DFT results

A barium-for-strontium substitution (Ba$_\text{Sr}$) in Sr$_{2}$SnO$_{4}$ (P4$_{2}$/ncm) (site fraction 1/8) was studied in optB86b-vdW (remark: doubtful: it includes the strain energy of another functional's geometry), where its energy of substitution equals 0.2 eV.
Within r2SCAN+SOC, the (010) surface of CaAu3Sn3 (P21/m) (4.7 Å film) (remark: doubtful: it includes the strain energy of another functional's geometry) is found to have a surface energy per unit area of 0.6 J m-2.
Within PET-OMat-S (machine-learned potential), SrRhBi (P21/m) is found to have a formation enthalpy of -0.5 eV atom⁻¹.
Within HISS, Mo$_{2}$Al$_{2}$B$_{7}$C (Fmm2) (short dopant–dopant distance) is found to have a density of electronic states g(E) within roughly 0.4 eV on either side of the Fermi level of 0.183 states/eV per atom.
Experiment gives LaAlO3 (amorphous) a band gap of 5.6 eV. LaAlO$_{3}$ (Imma) was studied in B3PW91, where its theoretical energy band gap equals 5.5 eV.
A lead-for-aluminum substitution (Pb$_\text{Al}$) (site 2 of 3) in Al$_{3}$B$_{2}$P$_{5}$ (R3m) (site fraction 1/9) was studied in DFT-LDA (remark: doubtful: it includes the strain energy of another functional's geometry), where its energy of substitution equals 3.0 eV.
A sheet of GeSbTe3 was studied in v2-sregTM, where its workfunction equals 5.0 eV.
Within DFT-LDA, the (100) HfCuSi$_{2}$ surface (P4/nmm) (9.1 Å thick film) is found to have a density of electronic states g(E) within roughly 0.2 eV on either side of the Fermi level of 0.513 states/eV per atom.
Within optB88-vdW, the (0001) CaMg$_{3}$ surface (P6$_{3}$/mmc) (10.6 Å thick film) (remark: doubtful: it includes the strain energy of another functional's geometry) is found to have a surface energy per unit area of 0.6 J m-2.
the (001) PtPd$_{2}$Cu surface (Cmcm) (7.6 Å thick film) was studied in r2SCAN+D3(BJ) (remark: doubtful), where its density of electronic states g(E) within roughly 0.2 eV on either side of the Fermi level equals 1.369 states/eV per atom.
Within GGA-PBEsol, the (10$\bar{1}$0) LiLaAg$_{2}$P$_{2}$ surface (P$\bar{3}$m1) (11.1 Å thick film) is found to have a surface energy per unit area of 1.3 J m-2.
Within r2SCAN0, a neutral oxygen vacancy (V$_\text{O}$) (site 3 of 3) in CaSe$_{2}$O$_{5}$ (C2/c) (32-atom simulation cell) is found to have a theoretical widest band gap in the vicinity of the Fermi level of 4.237 eV and a theoretical electronic gap between occupied and empty levels of 4.237 eV.
Within r²SCAN, TiTaWAl (F$\bar{4}$3m) is found to have a cell parameter a of 6.396 Å.
Within r2SCAN+D3(BJ), Ge substituting for Mg in MgMoN2 (P63/mmc) (1 in 8) is found to have a theoretical electronic gap between occupied and empty levels of 0.148 eV.
Within r2SCAN0, Pb$_{5}$CdSe$_{3}$Te$_{3}$ (P3m1) is found to have a theoretical widest band gap in the vicinity of the Fermi level of 1.717 eV and a theoretical electronic gap between occupied and empty levels of 1.717 eV.
Within HSE, a neutral native indium interstitial (In$_\text{i}$) in MgCdIn$_{4}$O$_{8}$ (R3m) (28-atom simulation cell) is found to have a theoretical widest band gap in the vicinity of the Fermi level of 0.764 eV and a theoretical electronic gap between occupied and empty levels of 0.000 eV.
A phosphorus-for-sulfur substitution (P$_\text{S}$) (site 3 of 3) in Ba$_{2}$HgS$_{3}$ (Pnma) (4.17% P doping) was studied in r²SCAN, where its net spin magnetic moment per cell equals 1 μB and its max. atomic spin moment m$_{s}$ equals 0.452 μB.
Within DFT-LDA, Al substituting for Co (site 3 of 4) in Fe6Co4PtNi (P4mm) (25% Al) is found to have a density of electronic states g(E) within roughly 0.4 eV on either side of the Fermi level of 1.035 states/eV per atom, a degree of spin polarisation around E$_{F}$ of -55.19 %, a net spin magnetic moment per cell of 20.92 μB and a max. atomic spin moment m$_{s}$ of 2.771 μB.
Within r2SCAN+rVV10, a chlorine-for-tellurium substitution (Cl$_\text{Te}$) (next to 2 Mn and 1 Ti) in a sheet of Ti$_{2}$MnTe$_{6}$ (site fraction 1/18) is found to have a density of electronic states g(E) within roughly 0.4 eV on either side of the Fermi level of 0.329 states/eV per atom, a degree of spin polarisation around E$_{F}$ of 39.65 %, a net spin magnetic moment per cell of 11.23 μB and a max. atomic spin moment m$_{s}$ of 3.998 μB.
BaSc$_{2}$O$_{4}$ (I4$_{1}$/amd) was studied in r²SCAN, where its cell parameter a equals 6.678 Å and its cell parameter along the c axis equals 9.440 Å.
Within r2SCAN-L, an arsenic-for-selenium substitution (As$_\text{Se}$) (site 2 of 5) in TaSn$_{4}$Se$_{10}$ (P$\bar{3}$m1) (site fraction 1/30) (remark: doubtful: it includes the strain energy of another functional's geometry) is found to have an energy of substitution of 1.6 eV.
Within HSE, Rh2In2Sn (P-3m1) (remark: doubtful: it includes the strain energy of another functional's geometry) is found to have a formation enthalpy of -0.6 eV atom⁻¹.
A rhodium-for-iridium substitution (Rh$_\text{Ir}$) (site 1 of 2) in NbWIr$_{3}$Co$_{3}$ (Amm2) (site fraction 1/12) was studied in GGA-PBEsol, where its energy of substitution equals 0.1 eV.
Within SOGGA, the (100) surface of Sr2ZnPAs (P21/m) (21.1 Å film) is found to have a CBM depth below vacuum of 2.5 eV.